First-principles data

ωB97X-D3(BJ) predicts that gaseous GeH2Cl (name: chlorogermyl radical) has a Hirshfeld charge on the Ge atom of 0.26 e, a Hirshfeld charge on each H atom of -0.04 e, a Hirshfeld charge on the Cl atom of -0.17 e, a Hirshfeld spin population on the Ge atom of 0.75, a Hirshfeld spin population on each H atom of 0.07 and a Hirshfeld spin population on the Cl atom of 0.11.